Computed values

bixbyite diindium trioxide (space group Ia-3, No. 206), Hg on the In site (Hg_{In}), charge 0, spin 1/2, on the In site with 6 O at a mean 2.19 Å, about C2 symmetry, nucleus: Hg with 4 O at 2.13 to 2.25 Å, part of the defect, 2.13 Å from the atom with the most spin / HSE06 (remark: the isotropic part lacks core polarization) / Hg-199 hyperfine principal value with the smallest modulus: -2396 MHz / intermediate-magnitude principal value of the ¹⁹⁹Hg hyperfine tensor: -2399 MHz / ¹⁹⁹Hg hyperfine tensor eigenvalue of largest absolute value: -2791 MHz